Simulation summary

AuLi$_{7}$N$_{2}$ (Cmmm), neutral Li monovacancy (12-fold site), 40-atom supercell, referenced to the pure elements by optB86b-vdW (remark: doubtful: it includes the strain energy of another functional's geometry) -> defect formation energy 2.80 eV
AgF$_{8}$La$_{2}$(010) surface (C2/m), d$_{slab}$ = 11.3 Å by HSE06 (remark: doubtful: it includes the strain energy of another functional's geometry) -> surface energy 0.37 J/m²
B$_{6}$Co$_{21}$Ga$_{2}$ (Fm-3m), P substituting for B, 1 out of 6 by HSE06 (remark: doubtful: the cells may be in different spin or electronic states, so their differences needn't come from the stated change) -> density of states within about 0.4 eV of the Fermi level 0.294 states/eV per atom, spin polarisation near the Fermi level -27.82 %, net spin moment of the cell 32.04 μB, largest spin moment on one atom 2.262 μB
alpha-cadmium diphosphide, Co substituting for P (site 2 of 2), 1 out of 16 by HSE06 (remark: doubtful: it includes the strain energy of another functional's geometry) -> substitution energy 2.92 eV
Br$_{4}$I$_{2}$Rb$_{2}$Te(101) surface (I4/m), d$_{slab}$ = 19.1 Å by r2SCAN+rVV10 -> surface energy 0.14 J/m²
NiSiTh(100) surface (I4$_{1}$md), d$_{slab}$ = 8.1 Å by PBEsol -> surface energy 1.84 J/m²
chalcopyrite copper aluminum selenide by PBEsol -> mean electron mass 0.11 electron masses
In5Sn (R32), (10-10) surface, 4.9 Å film by r2SCAN (remark: doubtful) -> density of states within about 0.2 eV of the Fermi level 0.381 states/eV per atom